We ran r²SCAN on the (010) surface of Sc6Sb3AsSe2 [C2/m] (17.7 Å film) and found that its DOS near E_F (about ±0.2 eV) is 0.410 states/eV per atom.
We ran r²SCAN on a (001) slab of Nb₂V₂C₃ [#12] (5.0 Å thick) and found that its DOS near E_F (about ±0.2 eV) is 0.581 states/eV per atom.